Simulation summary

optB88-vdW on rev-vdW-DF2 geometries gives an ordered monolayer of the phosphonic acid C12H27O3P (R-PO(OH)2 → RPO3* + H2, R = dodecyl) on bare Ru(0001) (remark: this kind of calculation missed its lab check) a packing density with the lowest energy per molecule among 3.17, 3.97 and 4.54 of 4.54 molecules/nm².
rev-vdW-DF2 gives an ordered monolayer of the thiol C4H10S (R-SH → RS* + ½ H2, R = butyl) on bare TiN(100) surface (remark: this kind of calculation missed its lab check) a packing density with the lowest energy per molecule among 3.2, 3.74 and 4.48 of 3.20 molecules/nm².
optB88-vdW on rev-vdW-DF2 geometries predicts that an ordered monolayer of the phosphonic acid C18H39O3P (R-PO(OH)2 → RPO3H* + H*, R = octadecyl, H* on a surface anion) on clean (-111) surface of monoclinic HfO2 (remark: this kind of calculation missed its lab check; at one density or more, a proton has passed between the heads, so the equation gives their average form; at one density or more, protons moved, so the layer isn't quite the equation's product) has a packing density with the lower energy per molecule (2.29 vs. 4.58) of 2.29 molecules/nm².
r²SCAN+rVV10 on rev-vdW-DF2 geometries predicts that an ordered monolayer of the phosphonic acid C11H25O3P (R-PO(OH)2 → RPO3H* + H*, R = undecyl, H* on a surface anion) on clean (-111) surface of monoclinic ZrO2 (remark: this kind of calculation missed its lab check; at one density or more, a proton has passed between the heads, so the equation gives their average form; at one density or more, protons moved, so the layer isn't quite the equation's product) has a packing density with the lower energy per molecule (2.25 vs. 4.51) of 2.25 molecules/nm².
r²SCAN+rVV10 on rev-vdW-DF2 geometries predicts that an ordered monolayer of the silanetriol C6H8O3Si (O-H* + R-Si(OH)3 → O-Si(OH)2R* + H2O, R = phenyl) on hydroxylated α-quartz SiO2(0001) (9.7 geminal silanols/nm²) (remark: this kind of calculation missed its lab check; the silanes aren't cross-linked; at one density or more, includes a rearrangement of the surface) has a packing density with the lower energy per molecule (3.25 vs. 4.87) of 4.87 molecules/nm².
BEEF-vdW on rev-vdW-DF2 geometries gives an ordered monolayer of the phosphonic acid C10H6F17O3P (R-PO(OH)2 → RPO3* + H2, R = 1H,1H,2H,2H-perfluorodecyl) on bare Cu(100) surface (remark: this kind of calculation missed its lab check) a packing density with the lowest energy per molecule among 2.25, 2.63 and 3.16 of 2.63 molecules/nm².
BEEF-vdW on rev-vdW-DF2 geometries predicts that an ordered monolayer of the thiol C2H6S (R-SH → RS* + H*, R = ethyl, H* on a surface anion) on bare (0001)-oriented α-Al2O3 substrate (remark: this kind of calculation missed its lab check) has a packing density with the lowest energy per molecule among 2.56, 3.41 and 5.11 of 2.56 molecules/nm².
rev-vdW-DF2 predicts that an ordered monolayer of the alkyne C10H18 (R-C≡CH → RCC* + ½ H2, R = octyl) on bare Au(111) surface (remark: this kind of calculation missed its lab check; without the herringbone reconstruction) has a packing density with the lowest energy per molecule among 3.92, 4.58 and 5.49 of 4.58 molecules/nm².
optB88-vdW on rev-vdW-DF2 geometries gives an ordered monolayer of the sulfonic acid C6H6O3S (R-SO3H → RSO3* + H*, R = phenyl, H* on a surface anion) on clean (001) surface of monoclinic WO3 (remark: this kind of calculation missed its lab check; at one density or more, protons moved, so the layer isn't quite the equation's product) a packing density with the lower energy per molecule (1.84 vs. 3.69) of 3.69 molecules/nm².
BEEF-vdW on rev-vdW-DF2 geometries predicts that an ordered monolayer of the sulfonic acid C12H26O3S (R-SO3H → RSO3* + H*, R = dodecyl, H* on a surface anion) on bare (101)-oriented anatase TiO2 substrate (remark: this kind of calculation missed its lab check) has a packing density with the lowest energy per molecule among 2.58, 3.45 and 5.17 of 2.58 molecules/nm².
BEEF-vdW on rev-vdW-DF2 geometries gives an ordered monolayer of the phosphonic acid C6H7O3P (R-PO(OH)2 → RPO3* + H2, R = phenyl) on bare W(110) surface (remark: this kind of calculation missed its lab check) a packing density with the lowest energy per molecule among 3.54, 4.04 and 4.72 of 4.04 molecules/nm².
BEEF-vdW on rev-vdW-DF2 geometries gives an ordered monolayer of the carboxylic acid C9H18O2 (R-COOH → RCOO* + H*, R = octyl, H* on a surface anion) on bare Cu2O(111) (remark: this kind of calculation missed its lab check; a non-stoichiometric surface may be more stable; at one density or more, not every molecule is bonded to the surface; at one density or more, protons moved, so the layer isn't quite the equation's product; at one density or more, includes a rearrangement of the surface) a packing density with the lower energy per molecule (3.23 vs. 4.84) of 3.23 molecules/nm².
optB88-vdW on rev-vdW-DF2 geometries predicts that an ordered monolayer of the carboxylic acid C13H26O2 (R-COOH → RCOO* + ½ H2, R = dodecyl) on bare Co(0001) (remark: this kind of calculation missed its lab check) has a packing density with the lowest energy per molecule among 3.81, 4.76 and 5.44 of 4.76 molecules/nm².
r²SCAN+rVV10 on rev-vdW-DF2 geometries gives an ordered monolayer of the thiol C4H10S (R-SH → RS* + ½ H2, R = butyl) on bare Mo(110) surface (remark: this kind of calculation missed its lab check) a packing density with the lowest energy per molecule among 3.58, 4.09 and 4.77 of 3.58 molecules/nm².